First-principles data

With DFT-r2SCAN, we obtain for In1 Li1 O6 Si2 (No. 15) an electrons per atom (filled shells, In 5s) of 0.5, a band centre from the valence band top (filled shells, In 5s) of -5.15 eV, an electrons per atom (filled shells, In 5p) of 0.7, a band centre from the valence band top (filled shells, In 5p) of -3.46 eV, an electrons per atom (filled shells, Si 3p) of 0.9 and a band centre from the valence band top (filled shells, Si 3p) of -4.15 eV.
Calculations on Cr2 Fe5 (No. 139) with DFT-r2SCAN yield an electrons per atom (filled shells, Cr 3d) of 5.1, a band centre from the Fermi level (filled shells, Cr 3d) of -2.85 eV, an electrons per atom (filled shells, Fe 3d) of 6.7 and a band centre from the Fermi level (filled shells, Fe 3d) of -2.68 eV.
With DFT-r2SCAN, we obtain for La2NiGa2 (C2/m) an electrons per atom (filled shells, Ga 4s) of 1.2, a band centre from the Fermi level (filled shells, Ga 4s) of -6.16 eV, an electrons per atom (filled shells, Ga 4p) of 2.2 and a band centre from the Fermi level (filled shells, Ga 4p) of -1.77 eV.
Calculations on As2 Cs1 O8 Ta1 (No. 12) with DFT-r2SCAN yield an electrons per atom (filled shells, Cs 5p) of 6.0, a band centre from the valence band top (filled shells, Cs 5p) of -5.12 eV, an electrons per atom (filled shells, Ta 5d) of 2.3, a band centre from the valence band top (filled shells, Ta 5d) of -4.14 eV, an electrons per atom (filled shells, As 4s) of 0.5 and a band centre from the valence band top (filled shells, As 4s) of -8.45 eV.
With r2SCAN+rVV10, we obtain for Ba6 Bi2 N1 P1 (No. 14) an electrons per atom (filled shells, Ba 5p) of 6.0, a band centre from the valence band top (filled shells, Ba 5p) of -13.44 eV, an electrons per atom (filled shells, Bi 6s) of 1.8, a band centre from the valence band top (filled shells, Bi 6s) of -9.70 eV, an electrons per atom (filled shells, Bi 6p) of 4.8 and a band centre from the valence band top (filled shells, Bi 6p) of -1.19 eV.
With DFT-r2SCAN, we obtain for C2 La1 Mn2 (No. 139) an electrons per atom (filled shells, La 5d) of 2.1, an electrons per atom (filled shells, La 4f) of 0.2, a band centre from the Fermi level (filled shells, La 4f) of -2.01 eV, an electrons per atom (filled shells, Mn 3d) of 5.7, a band centre from the Fermi level (filled shells, Mn 3d) of -2.70 eV and an electrons per atom (filled shells, C 2p) of 3.3.
With r2SCAN+rVV10, we obtain for Bi1 Sb2 Sn4 (No. 166) an electrons per atom (filled shells, Sn 5s) of 1.6, a band centre from the Fermi level (filled shells, Sn 5s) of -6.75 eV, an electrons per atom (filled shells, Sn 5p) of 2.3, a band centre from the Fermi level (filled shells, Sn 5p) of -3.23 eV, an electrons per atom (filled shells, Bi 6s) of 1.7 and a band centre from the Fermi level (filled shells, Bi 6s) of -10.87 eV.
Calculations on Sc(OH)I$_2$·5H$_2$O (No. 2) with r2SCAN+rVV10 yield an electrons per atom (filled shells, Sc 3d) of 1.1, a band centre from the valence band top (filled shells, Sc 3d) of -4.61 eV, an electrons per atom (filled shells, O 2p) of 5.0, a band centre from the valence band top (filled shells, O 2p) of -5.14 eV, an electrons per atom (filled shells, H 1s) of 0.4 and a band centre from the valence band top (filled shells, H 1s) of -7.93 eV.
Calculations on C$_{11}$H$_{10}$N$_2$O (No. 9) with r2SCAN+rVV10 yield an electrons per atom (filled shells, C 2p) of 2.8, a band centre from the valence band top (filled shells, C 2p) of -4.72 eV, an electrons per atom (filled shells, H 1s) of 0.7, a band centre from the valence band top (filled shells, H 1s) of -5.69 eV, an electrons per atom (filled shells, O 2p) of 4.7 and a band centre from the valence band top (filled shells, O 2p) of -2.79 eV.
Calculations on Cu6 Mg1 Zn5 (No. 65) with DFT-r2SCAN yield an electrons per atom (filled shells, Cu 3d) of 9.8, a band centre from the Fermi level (filled shells, Cu 3d) of -3.39 eV, an electrons per atom (filled shells, Zn 3d) of 10 and a band centre from the Fermi level (filled shells, Zn 3d) of -7.69 eV.
Calculations on Ga3 Ni1 Ti2 (No. 25) with DFT-r2SCAN yield an electrons per atom (filled shells, Ti 3d) of 2.9, a band centre from the Fermi level (filled shells, Ti 3d) of -1.81 eV, an electrons per atom (filled shells, Ni 3d) of 8.8, a band centre from the Fermi level (filled shells, Ni 3d) of -2.04 eV, an electrons per atom (filled shells, Ga 4s) of 1.0 and a band centre from the Fermi level (filled shells, Ga 4s) of -7.41 eV.
Calculations on C$_7$H$_7$NO$_5$S (No. 2) with r2SCAN+rVV10 yield an electrons per atom (filled shells, N 2p) of 2.0, a band centre from the valence band top (filled shells, N 2p) of -7.31 eV, an electrons per atom (filled shells, S 3p) of 1.4 and a band centre from the valence band top (filled shells, S 3p) of -6.43 eV.
With r2SCAN+rVV10, we obtain for C12H12CdN10O2 (P21/c) an electrons per atom (filled shells, N 2p) of 3.4, a band centre from the valence band top (filled shells, N 2p) of -3.57 eV, an electrons per atom (filled shells, H 1s) of 0.6 and a band centre from the valence band top (filled shells, H 1s) of -5.67 eV.
Calculations on Sr5Rh2Ag2 (Cmce) with DFT-r2SCAN yield an electrons per atom (filled shells, Rh 4d) of 9.0, a band centre from the Fermi level (filled shells, Rh 4d) of -1.45 eV, an electrons per atom (filled shells, Ag 4d) of 9.9 and a band centre from the Fermi level (filled shells, Ag 4d) of -4.98 eV.
With DFT-r2SCAN, we obtain for Li8 N2 Se1 (No. 109) an electrons per atom (filled shells, N 2p) of 5.0, a band centre from the valence band top (filled shells, N 2p) of -0.98 eV, an electrons per atom (filled shells, Se 4p) of 5.3 and a band centre from the valence band top (filled shells, Se 4p) of -2.80 eV.
With r2SCAN+rVV10, we obtain for K2 Pa1 Se4 Y1 (No. 10) an electrons per atom (filled shells, Se 4p) of 4.8 and a band centre from the Fermi level (filled shells, Se 4p) of -3.89 eV.
Calculations on Ca2 Cu1 Ga4 Ni3 (No. 115) with DFT-r2SCAN yield an electrons per atom (filled shells, Ga 4p) of 2.6 and a band centre from the Fermi level (filled shells, Ga 4p) of -2.79 eV.
With DFT-r2SCAN, we obtain for Cu2 Ga1 Sc4 Zn1 (No. 166) an electrons per atom (filled shells, Sc 3d) of 1.9, a band centre from the Fermi level (filled shells, Sc 3d) of -1.80 eV, an electrons per atom (filled shells, Cu 3d) of 9.7, a band centre from the Fermi level (filled shells, Cu 3d) of -3.20 eV, an electrons per atom (filled shells, Zn 3d) of 9.9 and a band centre from the Fermi level (filled shells, Zn 3d) of -7.25 eV.
Calculations on C$_{20}$H$_{15}$N$_3$O$_2$ (No. 2) with r2SCAN+rVV10 yield an electrons per atom (filled shells, C 2p) of 2.7, a band centre from the valence band top (filled shells, C 2p) of -5.42 eV, an electrons per atom (filled shells, H 1s) of 0.7, a band centre from the valence band top (filled shells, H 1s) of -6.33 eV, an electrons per atom (filled shells, O 2p) of 4.5 and a band centre from the valence band top (filled shells, O 2p) of -4.29 eV.
With DFT-r2SCAN, we obtain for Co1 Fe4 V1 (No. 123) an electrons per atom (filled shells, V 3d) of 3.9, a band centre from the Fermi level (filled shells, V 3d) of -2.44 eV, an electrons per atom (filled shells, Fe 3d) of 6.7, a band centre from the Fermi level (filled shells, Fe 3d) of -2.84 eV, an electrons per atom (filled shells, Co 3d) of 7.8 and a band centre from the Fermi level (filled shells, Co 3d) of -2.76 eV.
With DFT-r2SCAN, we obtain for Cu5 Ga2 Zn1 (No. 139) an electrons per atom (filled shells, Ga 4p) of 2.7 and a band centre from the Fermi level (filled shells, Ga 4p) of -4.57 eV.
Calculations on FeSO$_4$·2H$_2$O (No. 56) with r2SCAN+U yield an electrons per atom (filled shells, O 2p) of 5.0 and a band centre from the valence band top (filled shells, O 2p) of -4.93 eV.
Calculations on O6 Pd2 Sb1 (No. 136) with DFT-r2SCAN yield an electrons per atom (filled shells, O 2p) of 4.9 and a band centre from the Fermi level (filled shells, O 2p) of -4.36 eV.
With DFT-r2SCAN, we obtain for Au1 C2 Nb4 Sb1 (No. 187) an electrons per atom (filled shells, Sb 5s) of 1.5, a band centre from the Fermi level (filled shells, Sb 5s) of -10.31 eV, an electrons per atom (filled shells, Sb 5p) of 3.4 and a band centre from the Fermi level (filled shells, Sb 5p) of -4.07 eV.
Calculations on Ga3 Ge2 La3 Zn1 (No. 189) with DFT-r2SCAN yield an electrons per atom (filled shells, La 5d) of 2.3, a band centre from the Fermi level (filled shells, La 5d) of -2.42 eV, an electrons per atom (filled shells, La 4f) of 0.2, a band centre from the Fermi level (filled shells, La 4f) of -1.65 eV, an electrons per atom (filled shells, Zn 3d) of 9.9 and a band centre from the Fermi level (filled shells, Zn 3d) of -7.79 eV.
Calculations on Al2 I8 K1 Tl1 (No. 148) with r2SCAN+rVV10 yield an electrons per atom (filled shells, K 3p) of 6.0, a band centre from the valence band top (filled shells, K 3p) of -13.36 eV, an electrons per atom (filled shells, Tl 6s) of 2.0, a band centre from the valence band top (filled shells, Tl 6s) of -3.81 eV, an electrons per atom (filled shells, Tl 6p) of 0.9 and an electrons per atom (filled shells, Al 3p) of 1.8.
With DFT-r2SCAN, we obtain for LaNi6Ge4 (P-6m2) an electrons per atom (filled shells, La 5d) of 2.5, a band centre from the Fermi level (filled shells, La 5d) of -3.23 eV, an electrons per atom (filled shells, La 4f) of 0.2, a band centre from the Fermi level (filled shells, La 4f) of -2.19 eV, an electrons per atom (filled shells, Ni 3d) of 8.9 and a band centre from the Fermi level (filled shells, Ni 3d) of -2.12 eV.
Calculations on Cs3RbK2I6 (C2/m) with r2SCAN+rVV10 yield an electrons per atom (filled shells, Cs 5p) of 6.0, a band centre from the valence band top (filled shells, Cs 5p) of -6.92 eV, an electrons per atom (filled shells, Rb 4p) of 6.0, a band centre from the valence band top (filled shells, Rb 4p) of -9.33 eV, an electrons per atom (filled shells, K 3p) of 6.0 and a band centre from the valence band top (filled shells, K 3p) of -12.25 eV.
Calculations on TiNb11 (Cmmm) with DFT-r2SCAN yield an electrons per atom (filled shells, Ti 3d) of 2.7, a band centre from the Fermi level (filled shells, Ti 3d) of -1.21 eV, an electrons per atom (filled shells, Nb 4d) of 4.3 and a band centre from the Fermi level (filled shells, Nb 4d) of -1.65 eV.
Calculations on Ir3 Pd1 Sb4 Sr2 (No. 115) with DFT-r2SCAN yield an electrons per atom (filled shells, Sb 5p) of 3.5 and a band centre from the Fermi level (filled shells, Sb 5p) of -3.93 eV.
Calculations on CsCe2S6 (Amm2) with r2SCAN+rVV10 yield an electrons per atom (filled shells, Cs 5p) of 6.0, a band centre from the Fermi level (filled shells, Cs 5p) of -9.05 eV, an electrons per atom (filled shells, Ce 5d) of 2.0, an electrons per atom (filled shells, Ce 4f) of 1.1, a band centre from the Fermi level (filled shells, Ce 4f) of -1.01 eV and an electrons per atom (filled shells, S 3p) of 4.4.
With DFT-r2SCAN, we obtain for O21 Tl2 V8 (No. 12) an electrons per atom (filled shells, Tl 6s) of 1.8, a band centre from the valence band top (filled shells, Tl 6s) of -2.11 eV, an electrons per atom (filled shells, Tl 6p) of 0.5, a band centre from the valence band top (filled shells, Tl 6p) of -3.28 eV, an electrons per atom (filled shells, V 3d) of 2.9 and a band centre from the valence band top (filled shells, V 3d) of -3.52 eV.